Simulation summary

r2SCAN gives Ti3V2Fe10Sn2Ge2Sb (space group #139) (remark: the magnetic order is undecided) a largest site-resolved magnetic moment of 2.01 μB, a magnetization of 0.00 T and a Fermi-level spin polarization magnitude of 0.00 %.
r2SCAN+U predicts that CuMoO4 (copper molybdenum oxide) (space group #15) has a largest site-resolved magnetic moment of 0.71 μB, a magnetization of 0.12 T and an energy advantage of parallel spin alignment over the best alternative arrangement of 1 meV per magnetic atom.
HSE06 gives Sr2NbMoO6 (strontium niobium molybdenum oxide) (space group #14) a largest site-resolved magnetic moment of 1.52 μB, a magnetization of 0.00 T and an energy advantage of parallel spin alignment over the best alternative arrangement of -91 meV per magnetic atom.
r2SCAN+rVV10 predicts that Au2UTe6 (gold uranium telluride) (space group #12) (remark: the magnetic order is undecided) has a largest site-resolved magnetic moment of 2.24 μB, a magnetization of 0.00 T, a Fermi-level spin polarization magnitude of 0.00 % and an energy advantage of parallel spin alignment over the best alternative arrangement of 0.0 meV per magnetic atom.
r2SCAN predicts that La2Fe3Sn5 intermetallic (space group #47) (remark: the magnetic order is undecided) has a largest site-resolved magnetic moment of 2.83 μB, a magnetization of 0.37 T, a Fermi-level spin polarization magnitude of 15 % and an energy advantage of parallel spin alignment over the best alternative arrangement of 0.0 meV per magnetic atom.
PBEsol predicts that Ni2Pd4Te (nickel palladium telluride) (space group #123) (remark: the magnetic order is undecided) has a largest site-resolved magnetic moment of 0.77 μB, a magnetization of 0.15 T, a Fermi-level spin polarization magnitude of 66 % and an energy advantage of parallel spin alignment over the best alternative arrangement of 3 meV per magnetic atom.
r2SCAN+rVV10 gives YZr2Te3 (yttrium zirconium telluride) (space group #44) (remark: the magnetic order is undecided) a largest site-resolved magnetic moment of 0.20 μB, a magnetization of 0.00 T, a Fermi-level spin polarization magnitude of 30 % and an energy advantage of parallel spin alignment over the best alternative arrangement of 0.0 meV per magnetic atom.
HSE06 gives Cs4MnFe3O8 (cesium manganese iron oxide) (space group #1) (remark: the magnetic order is undecided) a largest site-resolved magnetic moment of 3.70 μB, a magnetization of 0.04 T and an energy advantage of parallel spin alignment over the best alternative arrangement of -203 meV per magnetic atom.
r2SCAN+rVV10 gives NpPd2Sb (neptunium palladium antimonide) (space group #63) a largest site-resolved magnetic moment of 3.69 μB, a magnetization of 0.00 T, a Fermi-level spin polarization magnitude of 0.00 % and an energy advantage of parallel spin alignment over the best alternative arrangement of -17 meV per magnetic atom.
r2SCAN predicts that ScRe3Fe8Be4 intermetallic (space group #221) has a largest site-resolved magnetic moment of 2.34 μB, a magnetization of 0.00 T, a Fermi-level spin polarization magnitude of 0.00 % and an energy advantage of parallel spin alignment over the best alternative arrangement of -122 meV per magnetic atom.
r2SCAN gives FeIr intermetallic (space group #221) a largest site-resolved magnetic moment of 3.35 μB, a magnetization of 0.00 T, a Fermi-level spin polarization magnitude of 0.00 % and an energy advantage of parallel spin alignment over the best alternative arrangement of -137 meV per magnetic atom.
HSE06 gives MnAlTaO6 (manganese aluminum tantalum oxide) (space group #102) a largest site-resolved magnetic moment of 2.60 μB, a magnetization of 0.00 T and an energy advantage of parallel spin alignment over the best alternative arrangement of -1 meV per magnetic atom.
r2SCAN predicts that Fe5Pd intermetallic (space group #129) has a largest site-resolved magnetic moment of 3.14 μB, a magnetization of 2.19 T, a Fermi-level spin polarization magnitude of 64 % and an energy advantage of parallel spin alignment over the best alternative arrangement of 39 meV per magnetic atom.
r2SCAN gives AlMo3N5 (space group P-1) a largest site-resolved magnetic moment of 0.85 μB, a magnetization of 0.01 T, a Fermi-level spin polarization magnitude of 59 % and an energy advantage of parallel spin alignment over the best alternative arrangement of -8 meV per magnetic atom.
r2SCAN+rVV10 gives Co3MnSe4 (cobalt manganese selenide) (space group #115) a largest site-resolved magnetic moment of 4.19 μB, a magnetization of 0.00 T and an energy advantage of parallel spin alignment over the best alternative arrangement of -192 meV per magnetic atom.
r2SCAN gives LaNbO3 (lanthanum niobium oxide) (space group #62) a largest site-resolved magnetic moment of 0.65 μB, a magnetization of 0.00 T and an energy advantage of parallel spin alignment over the best alternative arrangement of -117.3 meV per magnetic atom.
r2SCAN predicts that CrIr2Ag intermetallic (space group #123) has a largest site-resolved magnetic moment of 2.65 μB, a magnetization of 0.12 T, a Fermi-level spin polarization magnitude of 13 % and an energy advantage of parallel spin alignment over the best alternative arrangement of -146 meV per magnetic atom.
r2SCAN gives GaMo3N5 (gallium molybdenum nitride) (space group #166) (remark: the magnetic order is undecided) a largest site-resolved magnetic moment of 0.41 μB, a magnetization of 0.12 T, a Fermi-level spin polarization magnitude of 21 % and an energy advantage of parallel spin alignment over the best alternative arrangement of 0.0 meV per magnetic atom.
r2SCAN+U predicts that Ag2Fe2ZrO5 (space group P1) (remark: the magnetic order is undecided) has a largest site-resolved magnetic moment of 3.44 μB, a magnetization of 0.34 T and an energy advantage of parallel spin alignment over the best alternative arrangement of -38 meV per magnetic atom.
r2SCAN+rVV10 gives Y2Mn2Te5 (yttrium manganese telluride) (space group #115) (remark: the magnetic order is undecided) a largest site-resolved magnetic moment of 4.41 μB, a magnetization of 0.05 T and an energy advantage of parallel spin alignment over the best alternative arrangement of -89 meV per magnetic atom.
r2SCAN predicts that Mn2FeO3 (manganese iron oxide) (space group #72) has a largest site-resolved magnetic moment of 3.91 μB, a magnetization of 0.00 T and an energy advantage of parallel spin alignment over the best alternative arrangement of -176 meV per magnetic atom.
r2SCAN+U gives Mo19O49 (molybdenum oxide) (space group #1) (remark: the magnetic order is undecided) a largest site-resolved magnetic moment of 1.62 μB, a magnetization of 0.04 T and an energy advantage of parallel spin alignment over the best alternative arrangement of -14 meV per magnetic atom.
r2SCAN gives Sr3WCr2MnCu2 (space group #164) a largest site-resolved magnetic moment of 3.20 μB, a magnetization of 0.00 T and a Fermi-level spin polarization magnitude of 0.00 %.
r2SCAN+rVV10 predicts that RuSF2 (space group #7) (remark: the magnetic order is undecided) has a largest site-resolved magnetic moment of 1.07 μB, a magnetization of 0.10 T, a Fermi-level spin polarization magnitude of 55 % and an energy advantage of parallel spin alignment over the best alternative arrangement of -1 meV per magnetic atom.